Task: estimate the PBEsol result for a P substitutional on Sb (P_{Sb}) in Ni₉Zn₂Sb [P4/mmm, tetragonal] (substitution level 1/4).
Answer: near-Fermi-level density of states (DOS, window half-width ≈ 0.4 eV) 1.062 states/eV per atom, DOS spin polarization near EF -28.68 %, net spin magnetisation per cell 9.68 μ_B and maximum local spin moment 0.432 μ_B